Compound  Case  Method  Remark  Calculated electronic gap of the starting thin slab model, counting surface states [eV]  pre-reaction highest occupied energy level of the slab with respect to vacuum [eV]  E_LUMO − E_vac of the slab before reaction [eV]  Calculated Eg (thin slab with surface states, after the step, any gaseous product desorbed) [eV]  Highest occupied energy level of the slab relative to vacuum after the reaction step and removal of any gaseous product [eV]  E_LUMO − E_vac of the slab (after the step, any gaseous product desorbed) [eV]
amorphous SiO2 slab carrying 4.1 F atoms per nm² of surface  etch step (*O)2SiF2 + HF(g) + NH3(g) → (*O)SiF3 + *OH + NH3(g) (HF breaking the Si-O back bond, with NH3 as the proton's relay; once the site has reacted with 1 HF), at the Si atom initially bonded to two F (1.56, 1.57 Å) and two O (1.60, 1.60 Å), 1.60 Å bond cleaved, 1.45 nm² surface cell  HSE06-D3(BJ)//r²SCAN+rVV10  one edge is a state of the slab's back; one patch of a glass that a learned potential made; one site of one small amorphous model; the surface is metastable, as it has a lower form  7.66  -9.83  -2.17  7.71  -9.68  -1.97